## Y0.5Pr0.5VO3 (Pnma, orthorhombic), statistically disordered mixed crystal
r2SCAN+U results
average absolute on-site spin moment within vanadium atomic spheres, with 4f moments left out: 1.51 μ_B